crystal; symmetry; functional; atomic volume [Å3/atom]
Ga3In5Se8; P3m1; r²SCAN+D3(BJ); 27.6